formula	method	remark	ΔE_sub of Ru relative to the most stable Ru state there [eV]
Ru diffusion in bulk Rh	r²SCAN	this method missed its lab check	0.00